DFT results

freestanding (111)-oriented HfO2 thin film 10 cation layers thick, cut from the ferroelectric orthorhombic Pca2_1 phase, polar axis [001], coverage of 4 H2O per 45 Å² on each face, with 1 H⁺ per 45 Å² shifted from the positive face to the negative face by r2SCAN+rVV10 (remark: not checked against measurements) → average metal–oxygen bond distance for O bonded to 3 cations at the positively poled surface 2.12 Å, average Bader charge on O atoms bonded to 3 cations at the positively polarized surface -1.31 e, average metal–oxygen bond distance for O bonded to 4 cations at the positively poled surface 2.16 Å, average Bader charge on O atoms bonded to 4 cations at the positively polarized surface -1.33 e, average length of the bond from OH to its 1 coordinating metal ion at the positive polar termination 2.10 Å, average net Bader charge of 1-fold cation-coordinated OH at the positive polar surface -0.68 e
freestanding (001)-oriented Hf0.5Zr0.5O2 thin film 4 cation layers thick, cut from the ferroelectric orthorhombic Pca2_1 phase, polar along c, Hf and Zr ordered in alternate layers, after adsorption of 2 H2O on each face of the 26 Å² cell by r2SCAN+rVV10 (remark: not checked against measurements; it may have no barrier to the lower form; only metastable) → average bond length of 3-fold coordinated O at the negative polar surface 2.09 Å, mean QTAIM charge of O coordinated by 3 cations at the negative-polarization surface -1.31 e, average M–(μ_2-OH) bond length at the P− surface 2.20 Å, mean Bader charge on OH bonded to 2 cations at the negative polar face -0.70 e